Pt₂CuAl (#123), uniaxial strain ∥ [001]: +1.2% / MACE-MPA-0 (machine-learned potential) / lowest optical phonon at the zone centre (negative if imaginary) 97.48 cm⁻¹
BaPtSi₃ (#107), uniaxial strain ∥ [001]: -1% / PBEsol / lowest optical phonon at the zone centre (negative if imaginary) 117.8 cm⁻¹
Ti₃CuAl₂ (#10) / MACE-MPA-0 (machine-learned potential) / lowest optical phonon at the zone centre (negative if imaginary) 107.7 cm⁻¹
ordered Sn₀.₅Ge₀.₅O₂ (#65), +3% (001) biaxial strain, out-of-plane dimension fixed / SevenNet-l3i5 (machine-learned potential) / lowest optical phonon at the zone centre (negative if imaginary) 148.9 cm⁻¹
CdHgTe2 (P3m1) / Stillinger-Weber (force field) / lowest optical phonon at the zone centre (negative if imaginary) 45.36 cm⁻¹
LaScO3 (P2/m) / PBEsol / lowest optical phonon at the zone centre (negative if imaginary) -148.5 cm⁻¹
LaIrSi₃ (#107), -2.25% (110) biaxial strain, out-of-plane dimension fixed / r2SCAN / lowest optical phonon at the zone centre (negative if imaginary) 119.1 cm⁻¹
SiC (Imm2) / PBE / lowest optical phonon at the zone centre (negative if imaginary) 194.7 cm⁻¹
Sn2PtS4Se2, sheet, +1.6% biaxial strain in its plane / PET-MAD-S 1.6 (machine-learned potential) / lowest optical phonon at the zone centre (negative if imaginary) 57.29 cm⁻¹
ordered Mg₀.₅Zn₀.₅O (#8), under 3 GPa / MACE-MPA-0 (machine-learned potential) / lowest optical phonon at the zone centre (negative if imaginary) 107.1 cm⁻¹
ordered Ge₀.₈₇₅Si₀.₁₂₅ (#38) / Tersoff (force field) / lowest optical phonon at the zone centre (negative if imaginary) 109.8 cm⁻¹
β-quartz SiO₂, uniaxial strain ∥ [0001]: +1% / non-SCC DFTB (tight binding) / lowest optical phonon at the zone centre (negative if imaginary) -45.97 cm⁻¹
TiO₂ (#20) / LDA / lowest optical phonon at the zone centre (negative if imaginary) 36.14 cm⁻¹
TiWC (P3m1), at 10 GPa / PET-MAD-S 1.6 (machine-learned potential) / lowest optical phonon at the zone centre (negative if imaginary) 183.9 cm⁻¹
TaSTe, sheet, +4% in-plane biaxial strain / PBE / lowest optical phonon at the zone centre (negative if imaginary) 93.59 cm⁻¹
cubic LaAlO₃, biaxial ε∥ = -1%, (001) plane / revPBE+D3(BJ) / lowest optical phonon at the zone centre (negative if imaginary) 177.2 cm⁻¹
TiBiO₃ (#221) / PBE / lowest optical phonon at the zone centre (negative if imaginary) -82.96 cm⁻¹
cadmoselite (CdSe), biaxial ε∥ = -0.75%, (0001) plane / vdW-DF-C09 / lowest optical phonon at the zone centre (negative if imaginary) 29.61 cm⁻¹
ZrSSe (#12) / GFN1-xTB (tight binding) (remark: doubtful: it relaxed to a cell whose proportions differ from the given one's by over 8%) / lowest optical phonon at the zone centre (negative if imaginary) 51.84 cm⁻¹
Pb2HfTiO6 (P4mm) / MACE-MPA-0 (machine-learned potential) / lowest optical phonon at the zone centre (negative if imaginary) 18.28 cm⁻¹
Na₃Cl₂I (#164), biaxial ε∥ = +2.4%, (0001) plane / LDA / lowest optical phonon at the zone centre (negative if imaginary) 65.98 cm⁻¹
wurtzite InN (#186) / PBE / lowest optical phonon at the zone centre (negative if imaginary) 83.31 cm⁻¹
BaSnHf₂O₆ (#123) / PBEsol / lowest optical phonon at the zone centre (negative if imaginary) -131.7 cm⁻¹
NbP (#187), biaxial ε∥ = +0.5%, (0001) plane / PET-OMAD-S (machine-learned potential) / lowest optical phonon at the zone centre (negative if imaginary) 359.1 cm⁻¹